Simulation summary

At the HSE06 level, SrMgPtO4 (strontium magnesium platinum oxide) in Pnma, no. 62 shows a theoretical E_g (direct) of 3.36 eV.